Simulation summary

Compound & System & Functional & Remark & Bader charge of Mo (ground state) [e] & Bader charge of Mo (with the core hole, counting its charge) [e] & Range of the initial-state Mo 3d5/2 shifts over the like atoms (highest less lowest) [eV] \\
\hline
Mo(110) with half a monolayer of O adsorbed at three-fold hollows in a (2×1) pattern & surface Mo atom (bonded to O and 10 Mo, and to N of the adsorbate; 0.9 Å below the adsorbate-free surface's top heavy atom; one of 2 alike) beside reacted Hf(NMe2)4 (split into C6H18HfN3 (on Mo and O) and C2H6N (on Mo)), adsorbate coverage of 0.89 per nm² & r2SCAN on r2SCAN+rVV10 geometries & other products may be lower & 0.45 & 0.01 & 0.09 \\